Simulation summary

Task: estimate the DFT-LDA result for a two-dimensional structure of MnPTe$_3$.
Answer: cell length a 6.580 Å, nearest-neighbor distance averaged over all atoms 2.483 Å, thickness between the outermost atoms 3.078 Å, shortest center-to-vertex distance in the Mn coordination polyhedron 2.564 Å and longest Mn bond length in the first coordination shell 2.564 Å